Simulation summary

Crystal & Space group & System & Theory & Calculated band gap [eV] & measured \\
\hline
Rb$_2$SCl$_6$ & Fm$\bar{3}$m, no. 225 & uniaxially strained by -0.5% along [111] & DFT (r2SCAN) & 2.29 & - \\
MgInBr$_2$Cl & P4/mmm, no. 123 & uniaxially strained by +1% along [110] & LAK & 3.28 & - \\
PdZn$_3$ & P6$_3$/mmc, no. 194 & - & HSE12s & 0.00 & - \\
BeZn$_4$S$_4$Te & R3m, no. 160 & - & optB88-vdW & 0.31 & - \\
TiPdCuAu & I-4m2 & - & revTPSS & 0.00 & - \\
Rh$_3$Pt$_6$ZnCd$_2$ & C2/m, no. 12 & - & WC & 0.00 & - \\
Cs$_2$PdH$_4$ & P4$_2$/mnm, no. 136 & uniaxially strained by +3.6% along [001] & DFT (r2SCAN) & 3.14 & - \\
K$_2$HgSnSe$_4$ & I$\bar{4}$2m, no. 121 & under biaxial strain of -3% in the (001) plane & r2SCANh & 2.41 & unstrained K2HgSnSe4 (tetragonal): band gap = 2.01 eV \\
Sr4O3F2 & C2/m & - & DFT-PBEsol & 3.45 & - \\
Ga$_4$AlP$_2$As$_3$ & R3m, no. 160 & under biaxial strain of +3% in the (0001) plane & DFT (r2SCAN) & 1.02 & - \\
Ba2CoAl & R3m & - & PBEsol+SOC & 0.00 & - \\
CaHfSb$_2$ & R3m, no. 160 & - & DFT (r2SCAN) & 0.00 & - \\